Q: What does SCAN give for a freestanding sheet of Sb2Se3?
A: The EA is 4.49 eV.

Task: estimate the DFT (PBE) result for a freestanding sheet of SnBiSbTe4 (uniaxial strain ε_yy = +3%, y in-plane and ⊥ shortest lattice vector).
Answer: EA 4.59 eV

Task: estimate the HSE03 result for a freestanding sheet of CoIrCl6 (biaxial in-plane strain ε = +0.75%).
Answer: EA 5.12 eV

Q: What does HSE06 hybrid DFT give for a freestanding sheet of SnGeS2Se2 (remark: doubtful)?
A: The EA is 5.18 eV.